DFT results

At the PBEsol level, ZrSiNbN$_3$ [P3m1] shows an elastic stiffness constant C$_{33}$ of 530.6 GPa, an elastic stiffness constant C$_{44}$ of 191.2 GPa, a Poisson's ratio (Hill) of 0.258, an isotropic aggregate V$_P$ of 8.347 km/s, a transverse elastic wave velocity in the polycrystal of 4.768 km/s and a Debye temperature from elastic constants of 733.6 K. At the rVV10 level, Pt$_2$TiSSe$_5$ [P3m1] shows an elastic stiffness constant C$_{33}$ of 38.53 GPa, an elastic stiffness constant C$_{44}$ of 19.30 GPa and a Poisson's ratio (Hill) of 0.260. At the PBEsol level, Pt$_2$Ti$_2$Sr [I4/mmm] shows an elastic stiffness constant C$_{33}$ of 152.0 GPa, an elastic stiffness constant C$_{44}$ of 40.98 GPa, an isotropically averaged Drude plasma energy of 3.345 eV, a ħω_p,ab of 3.682 eV, a free-carrier plasma energy in the c direction of 2.542 eV and a ρ × λ (directional average) of 16.97 10⁻¹⁶ Ω m². According to PBEsol, AlNb$_2$Ta [P4/mmm] has an elastic stiffness constant C$_{33}$ of 268.7 GPa, an elastic stiffness constant C$_{44}$ of 71.47 GPa, an isotropically averaged Drude plasma energy of 4.117 eV, a ħω_p,ab of 3.978 eV, a free-carrier plasma energy in the c direction of 4.381 eV and a ρ × λ (directional average) of 12.85 10⁻¹⁶ Ω m². According to PBEsol, ZrTaIr6 [P4/mmm] has an elastic stiffness constant C$_{33}$ of 514.1 GPa, an elastic stiffness constant C$_{44}$ of 251.8 GPa, a Poisson's ratio (Hill) of 0.246, an isotropic aggregate V$_P$ of 5.453 km/s, a transverse elastic wave velocity in the polycrystal of 3.165 km/s and a Debye temperature from elastic constants of 424.8 K. At the PBEsol level, ordered W$_{0.75}$Mo$_{0.25}$N [P$\bar{6}$m2] shows an elastic stiffness constant C$_{33}$ of 753.0 GPa, an elastic stiffness constant C$_{44}$ of 109.3 GPa, a Poisson's ratio (Hill) of 0.312, an isotropic aggregate V$_P$ of 6.534 km/s, a transverse elastic wave velocity in the polycrystal of 3.414 km/s and a Debye temperature from elastic constants of 527.4 K. According to PBEsol, AgLuO [P4/nmm] has an elastic stiffness constant C$_{33}$ of 127.1 GPa, an elastic stiffness constant C$_{44}$ of 14.27 GPa, a Poisson's ratio (Hill) of 0.335, an isotropic aggregate V$_P$ of 3.550 km/s, a transverse elastic wave velocity in the polycrystal of 1.767 km/s and a Debye temperature from elastic constants of 229.9 K. According to PBEsol, TaMo2Pt [P42/mmc] has an elastic stiffness constant C$_{33}$ of 481.2 GPa, an elastic stiffness constant C$_{44}$ of 56.65 GPa, a Poisson's ratio (Hill) of 0.340, an isotropic aggregate V$_P$ of 5.185 km/s, a transverse elastic wave velocity in the polycrystal of 2.551 km/s and a Debye temperature from elastic constants of 339.9 K. At the PBEsol level, Ag$_4$Pt$_4$Pd [I4/mmm] shows an elastic stiffness constant C$_{33}$ of 242.2 GPa, an elastic stiffness constant C$_{44}$ of 83.13 GPa, a Γ-point frequency of the computational cell's topmost phonon branch of 185.0 1/cm, a Pd$_5$Ag$_4$–Pt$_5$Ag$_4$ mixing energy (I4/mmm endmembers as reference) of 6.420 meV atom⁻¹, a Poisson's ratio (Hill) of 0.362 and an isotropic aggregate V$_P$ of 4.176 km/s. According to PBEsol, ordered Ba$_{0.5}$Ca$_{0.5}$NiSi [P4mm] has an elastic stiffness constant C$_{33}$ of 21.23 GPa, an elastic stiffness constant C$_{44}$ of 20.86 GPa, an isotropically averaged Drude plasma energy of 3.980 eV, a ħω_p,ab of 4.445 eV, a free-carrier plasma energy in the c direction of 2.830 eV and a ρ × λ (directional average) of 14.70 10⁻¹⁶ Ω m². At the PBEsol level, GaYAg$_2$Se$_4$ [I$\bar{4}$] shows an elastic stiffness constant C$_{33}$ of 73.36 GPa, an elastic stiffness constant C$_{44}$ of 7.87 GPa, a Poisson's ratio (Hill) of 0.430, an isotropic aggregate V$_P$ of 3.499 km/s, a transverse elastic wave velocity in the polycrystal of 1.229 km/s and a Debye temperature from elastic constants of 139.2 K. At the PBEsol level, CaYPt4In2 [P-6m2] shows an elastic stiffness constant C$_{33}$ of 164.6 GPa, an elastic stiffness constant C$_{44}$ of 42.62 GPa, a Poisson's ratio (Hill) of 0.350, an isotropic aggregate V$_P$ of 3.834 km/s, a transverse elastic wave velocity in the polycrystal of 1.842 km/s and a Debye temperature from elastic constants of 227.9 K.